DFT-PBE predicts that CoCs$_{2}$S$_{2}$ in Ibam has a density ρ of 4.01 g/cm^3, an E$_{compound}$ − E$_{competing}$ phases of 50 meV atom⁻¹ and a cohesion energy of 3.30 eV atom⁻¹.
r2SCAN+D4 gives Bi$_{2}$S$_{2}$Te in Immm a density ρ of 6.29 g/cm^3 and an E$_{compound}$ − E$_{competing}$ phases of 105 meV atom⁻¹.
DFT-r2SCAN gives Ga$_{2}$O$_{12}$Te$_{2}$Zn$_{3}$ in C2 a density ρ of 5.81 g/cm^3 and a cohesion energy of 4.06 eV atom⁻¹.
r2SCAN+D4 gives ordered NTe$_{0.5}$S$_{1.5}$ in Pnma a density ρ of 3.05 g/cm^3 and an E$_{compound}$ − E$_{competing}$ phases of 503 meV atom⁻¹.